[optPBE-vdW] W3Ta2NbAl2 (Pm, monoclinic): density of states N(E) averaged over approximately E_F ± 0.2 eV = 0.948 states/eV per atom